First-principles data

crystal, space group, case, method, remark, result
gas-phase reaction SbH2(OtBu) → SbH + tBuOH, -, -, PBE0-D3(BJ), not checked against measurements; the products need a change of spin, "ΔH‡_298K for a single step 183.3 kJ/mol; STS − S_reactants at 298 K and 1 bar, single step 0 J/(mol K)"
"OH-terminated wz-CoO(0001), 5.7 bridge-bonded OH per nm², a model for cobalt's native oxide", -, "reaction C2H3O2* + H2 → AcOH + H* at a full inhibitor layer of acetic acid (bound by AcOH + OH* → C2H3O2* + H2O; 5.7 per nm²), 1.40 nm² periodic slab, gas held at 10 Pa", transition-state theory on rev-vdW-DF2//r2SCAN+rVV10, r2SCAN+rVV10 missed its lab check on layers' densities and losses; a higher saddle may lie on the way; the saddle may be that of another motion; the top comes before the co-reactant splits; this method nearly closes the oxide's gap, "log10(r_net / s⁻¹) per site at 150 °C, competing reactions neglected -10.3; log10(r_net / s⁻¹) per site at 250 °C, competing reactions neglected -6.8; log10(r_net / s⁻¹) per site at 350 °C, competing reactions neglected -4.6; log10(r_net / s⁻¹) per site at 450 °C, competing reactions neglected -3.1"
gaseous RuMe4, -, name: tetramethylruthenium, ωB97M-V without VV10//ωB97X-D3(BJ), -, permanent dipole moment 0.00 D
a-InGaZnO (In:Ga:Zn = 2:3:1), -, "O atom (bonded to 2 In, 1 Ga and 1 Zn; 2.75 Å from the defect) at interstitial H (charge -1; as H on metal; nearest metals Ga at 1.6 Å, In at 2.2 Å, Ga at 3.0 Å, Zn at 3.0 Å and Ga at 3.3 Å)", DFT-r2SCAN, "such values missed their lab check; a learned potential made the glass; usually not the lowest form at this charge; includes a lasting rearrangement of the glass; the sign means little, as η is near 1", electric quadrupole coupling constant C_Q of the O-17 nucleus -2.43 MHz; ηQ 0.94
the gas-phase reaction Ni(CO)3(PF3) → Ni(CO)2(PF3) + CO, -, -, CCSD(T)//PBE0-D3(BJ), the program warned about an electronic state, "bond dissociation enthalpy, ΔH_298 136.6 kJ/mol"
"Al,Sc-codoped t-Hf0.5Zr0.5O2 (P42/nmc) with 3.12% Al and 3.12% Sc on the cation sublattice and 1.56% of O sites vacant for charge compensation", -, "fully relaxed Hf15Zr15AlScO63 supercell, one special quasi-random structure", DFT (LDA), "not checked against measurements; the tetragonal cell is distorted, and is tetragonal only on average", mean high-frequency relative permittivity 5.29
"TiN(111) covered by 2/3 ML O + 1/3 ML OH, both on the N sites that continue the bulk lattice", -, "F atom (in F4S, which has no bond to the surface; bonded to S; accepting an H bond from O; one of 2 alike) of reacted SF6 (split into F4S (with no bond to the surface) and 2 × F (on Ti)), adsorbed at a surface density of 1.08 × 10¹⁴ per cm²", r2SCAN on r2SCAN+rVV10 geometries, "an idealized termination; other products may be lower; a charge-transfer final state, so the main line may lie higher", "net Bader charge of the core-ionized fluorine atom, core-hole charge included 0.02 e; Bader electrons gained by the adsorbate upon core-hole creation (overestimates the charge transfer) 0.58"
RuOF* → RuO* + F* on Ru(0001) already carrying 23.6 × 10¹⁴ B adatoms/cm², -, surface cell area 1.02 nm², harmonic transition-state theory on rev-vdW-DF2, "this method missed its lab check on clean surfaces' barriers; the surface itself rearranges; the layer rearranges into a lower form than its reference; the layer has a lower arrangement that the search missed; the search may have missed a lower arrangement of the layer; only an estimate, as no saddle converged", "300 °C reverse rate constant per site at unit coverages, log10(k/s⁻¹) 5.4"
a-InGaO (In:Ga = 1:1), -, "O atom (bonded to 3 Ga at 1.83 to 1.88 Å), defect-free, melt-quenched sample 2", HSE06 on r2SCAN geometries, such values missed their lab check; a learned potential made the glass, electric quadrupole coupling constant C_Q of the O-17 nucleus 6.20 MHz
second transition state in the aqueous cleavage of the Ge-Ge bond of Ge(SiH3)2(OH)-GeH3 (a cluster model of SiGe) by water, -, "3 further explicit waters, in pure water, associative path; at this point: Ge-Ge breaks", ωB97M-V/SMD//B3LYP-D4, -, Wiberg bond index of the Ge–Ge bond to the leaving group 0.06; IAO-derived charge of the germanium center 0.82 e; q_IAO(leaving Ge) -0.38 e
Si(110) surface with each topmost Si atom bonded to one H atom, -, "etch step (*Si)(*SiH)2SiH + HBr(g) → (*Si)(*SiH)SiHBr + *SiH2 (HBr breaking the Si-Si chain bond), 1.25 nm² surface cell", HSE06-D3(BJ)//r2SCAN+rVV10 with a ωB97M-V cluster correction, not checked against measurements, energy of adsorption before reaction (negative = favourable) -0.15 eV; reaction energy ΔEr (product relative to isolated reactants) -0.05 eV
"initially bare CoSi2(111), ending in a Si-Co-Si trilayer, after adsorbing 16.4 F per nm²", -, "reaction HF(g) → F(surface) + 1/2 H2(g), 1.10 nm² cell", r2SCAN+rVV10, "not checked against measurements; a rebuilt layer, which a real surface needn't reach; r2SCAN+rVV10's magnetism here may be an artefact", average reaction energy from zero to this coverage -1.38 eV
monoclinic ZrO2, P21/c, "interstitial O, in its lowest form at each charge", DFT-HSE06, not checked against measurements, "minimum eigenvalue of the elastic dipole tensor P(q = -2), electron chemical potential at the VBM (positive for a defect that expands the host) -3.1 eV; middle of the three eigenvalues of the elastic dipole P, charge state q = -2, Fermi level pinned at the VBM, P > 0 for expansion 2.4 eV; largest principal elastic dipole component, q = -2, Fermi level referenced to and set at the VBM (positive sign for lattice dilation) 8.4 eV"
a-InGaO (In:Ga = 1:2), -, "O atom (bonded to 1 In and 2 Ga; 3.24 Å from the defect) at an O vacancy holding one H (charge -1; as H on metal; the missing O was bonded to 4 In; nearest metals In at 2.0 Å, In at 2.1 Å, In at 2.2 Å, In at 2.8 Å and Ga at 3.3 Å)", LAK on r2SCAN geometries, "such values missed their lab check; a learned potential made the glass; metals trap two of the electrons, and in HSE06 such forms are almost never as stable as charge +1", electric quadrupole coupling constant C_Q of the O-17 nucleus 4.88 MHz
gas-phase dissociative electron attachment e⁻ + AlMe2(iPr) → AlMe(iPr) + CH3⁻, -, -, CCSD(T)//ωB97X-D3(BJ), not checked against measurements, thermochemical threshold at 0 K 3.47 eV
bare monoclinic HfO2(-111), -, "band of the C-H stretch of CH3 bonded to N (the highest in wavenumber of 3 such; one mode per cell) at the reacting site after the step SiMe3(NMe2) → SiMe3* + NMe2*, 1.3 nm² cell", DFT-PBEsol, "not checked against measurements; the product may have lower forms; rough, from few k-points", "IIR per cell (in-plane, x + y) 1.6 km/mol"
Al3Sc, "Pm-3m, cubic", "vacancy-mediated palladium diffusion, Al-substitutional, in a pair with V_Al, rich limits at Δμi = 0 or zero vacancy formation energy, whichever is reached first, without other compounds", RPBE on r2SCAN geometries, the same calculation in r2SCAN missed its lab check; diffusion in real samples may be far faster, "activation energy of diffusion with equilibrium vacancies, Al-rich 2.60 eV; activation energy of diffusion with equilibrium vacancies, Sc-rich 2.01 eV"
"ZnO:In (P63mc, [In] = 2.6×10²¹ cm⁻³, 6.25% of Zn sites)", -, "periodic charge-neutral doping, pristine r2SCAN lattice constants, SOC not included", HSE06 on r2SCAN geometries, not checked against measurements, "valence-band shift ΔEv relative to the undoped crystal, aligned at the host cores -0.040 eV; fraction of spectral weight preserved at the valence band edge 88 %; In character of the VBM 0.2 %; change in CBM energy due to doping, with the host atom cores as reference -0.562 eV; Bloch spectral weight of the CB edge 96 %; atom-projected weight of In at the conduction band edge EC 12 %"
HF/AlN(10-10) (6.5 molecules nm⁻² adsorbed on the clean surface), -, 0.93 nm² surface cell, r2SCAN+rVV10, -, mean Bader charge per added fluorine atom bonded to 1 Al -0.88 e; average F-Al distance for added F with 1 bonded Al neighbors 1.663 Å
splitting of SiH3SiHSiH3* into SiH3SiH* and SiH3* on the TaSi2(10-12) surface with silicon as the outermost layer, -, -, harmonic transition-state theory on RPBE//rev-vdW-DF2, an adsorbate has partly split; the saddle has no imaginary mode on a rigid slab; the saddle is mainly another motion than the bond's breaking; further bonds break past the saddle, "log10(k1/s⁻¹), forward step, T = 200 °C 10.7; log10(k1/s⁻¹), forward step, T = 300 °C 11.0; log10(k1/s⁻¹), forward step, T = 400 °C 11.2"
"ZrO2 (polar orthorhombic, No. 29) doped with Gd on 6.25% of cation sites and F on 3.12% of anion sites", -, "fully relaxed Zr30Gd2O62F2 supercell, one special quasi-random structure", DFT-PBEsol, -, "mean static relative permittivity at constant strain 26.0; static relative permittivity εr along the long axis a at constant strain 22.0; ε22(0), electronic plus ionic, at fixed strain 28.2; static dielectric tensor component ε33 at fixed strain, with 3 along the polar axis c 27.7"
D019 MoIr3, -, -, DFT-PBEsol, not checked against measurements, "ballistic conductance per unit area across the (0001) plane 0.779 ×10¹⁵ S/m²; ballistic conductance per unit area across the (10-10) plane 0.770 ×10¹⁵ S/m²; ballistic conductance per unit area across the (11-20) plane 0.767 ×10¹⁵ S/m²; ballistic conductance per unit area across the (10-11) plane 0.865 ×10¹⁵ S/m²; ballistic conductance per area, mean over all planes 0.825 ×10¹⁵ S/m²"
4H-SiC, -, "substitutional tungsten impurity at the silicon site (W_{Si}), 4H polytype, charge +1, spin 1/2, on the quasi-cubic site of Si, about Cs symmetry, nucleus: Si with 4 C at 1.88 to 1.89 Å, 3.18 Å from the atom with the most spin", DFT-HSE06, -, integrated spin magnetization in the atom's Voronoi volume 0.023 electrons; s contribution to the site's PAW-sphere spin magnetisation 0.007 electrons; spin-up minus spin-down p occupation in the atom's PAW sphere 0.012 electrons; d-orbital spin population in the atom's PAW sphere 0.001 electrons
the gas-phase dissociative ionization e⁻ + In(vinyl) → In⁺ + C2H3 + 2 e⁻, -, -, ωB97M-V//ωB97X-D3(BJ), not checked against measurements, thermochemical threshold at 0 K 8.34 eV